Simulation summary

[r2SCAN+rVV10] triclinic Rb2NpPuBr8 (P-1, no. 2): energy of formation = -1.92 eV/atom
[r²SCAN] monoclinic Y2Ir2Ge (C2/c, no. 15): permittivity at 633 nm (ε1) = 1.4, permittivity at 633 nm (ε2) = 15
[r2SCAN+rVV10] monoclinic KYCuBr5 (C2/c, no. 15): electrons per atom (filled shells, K 3p) = 6.0, band centre from the valence band top (filled shells, K 3p) = -13.64 eV, electrons per atom (filled shells, Y 4d) = 1.7, electrons per atom (filled shells, Cu 3d) = 9.9, band centre from the valence band top (filled shells, Cu 3d) = -0.50 eV, electrons per atom (filled shells, Br 4p) = 5.5
[r2SCAN shifted to the HSE06 gap+SOC] Bi2GeS4 (Pnma): refractive index at long wavelengths = 3.72, electronic permittivity = 13.8, refractive index at 589 nm = 4.49, birefringence at long wavelengths = 0.319, birefringence at 589 nm = 0.675, onset of direct absorption at 1 per μm = 1.16 eV
[r2SCAN+U] Ca2FeWO6 (P-1): mean electron mass = 2.40 m_e
[r²SCAN] cubic Mn2TaGa (Fm-3m, no. 225): magnetisation = 1.01 T, spin polarisation at Fermi level = -6 %
[r²SCAN] Zr2PtAl (Amm2): interband ε2 (0.5 eV) = 40, interband ε2 (0.75 eV) = 39, interband ε2 (1 eV) = 41, interband ε2 (1.25 eV) = 27, interband ε2 (1.5 eV) = 27, interband ε2 (2 eV) = 17
[r²SCAN] tetragonal WMnPd14 (P4/mmm, no. 123): energy of formation = -0.14 eV/atom